compound  symmetry  system  functional  result
CdSb₄Se₇  P3̄m1, no. 164  -  r²SCAN+rVV10  magnetic moment per atom 0.00 Bohr magnetons per atom
VTi₇Si₈O₂₈  C2, no. 5  -  r²SCAN+U  heat of formation -3.10 eV per atom
Rb2MgSnTe4  I-42m  (100) surface  r2SCAN  surface energy 0.20 J m-2
stannite CuZn2InS4  I-42m  (101) surface  r²SCAN+rVV10  surface energy 0.75 J m-2